Computed values

indium gallium oxide (amorphous, 3 In per 1 Ga), O atom (bonded to 4 In at 2.13 to 2.40 Å), quenched sample no. 1, free of defects; HSE06 on r2SCAN geometries (remark: such values missed their lab check; a learned potential made the glass; the sign means little, as η is near 1); quadrupole coupling C_Q of ¹⁷O 2.43 MHz
In-Ga-Zn oxide (amorphous, 2:2:1 metal atomic ratio), O atom (neighbours Zn at 2.05 Å (which has 4 O), In at 2.14 Å (6 O), In at 2.15 Å (5 O), In at 2.18 Å (6 O)), quenched sample no. 8, free of defects; r²SCAN (remark: not checked against measurements; a learned potential made the glass); initial-state O 1s binding-energy shift (relative to its element's mean in the defect-free film) 0.01 eV